| formula | space group | theory | formation energy [eV/atom] |
|---|---|---|---|
| Ga₈P₇As | Fmm2, orthorhombic | GGA-PBEsol | -0.39 |